Computed values

compound & case & functional & remark & adsorption energy (negative if bound) [eV] \\
\hline
Mo(N(CH3)2)4 adsorbed on Si-terminated tetragonal MoSi2(112) precovered with 6.1 Cl per nm² & 1.65 nm² cell & rev-vdW-DF2 & this method missed its lab check on clean surfaces; the surface itself rearranges; includes a transfer of charge that depends on the cell, and is probably overstated; the search may have missed a lower arrangement of the layer; may include a further rebuilding of the surface & -1.84 \\